| compound | space group | method | volume per atom [Å^3/atom] |
|---|---|---|---|
| monoclinic FrTl2NbSe3S | Cm | DFT (PBEsol) | 32.5 |
| monoclinic Zr6Ga2FeN3 | C2/m | DFT (PBEsol) | 15.5 |